We ran r2SCAN on kappa-Ga2O3 (for T = 600 K) and found that its lattice thermal conductivity along the a axis within a single 100 nm grain is 2.2 W m-1 K-1, its lattice contribution to the thermal conductivity along b within one grain of size 100 nm is 1.8 W m-1 K-1 and its κL along c in a single 100 nm grain is 1.6 W m-1 K-1.
We ran r2SCAN on IrSbS (space group Pca21) (at 600 K) and found that its Λ_median of heat-carrying phonons is 53 nm, its κ-weighted median phonon speed is 2.7 km/s and its median lifetime of heat-carrying phonons is 20 ps.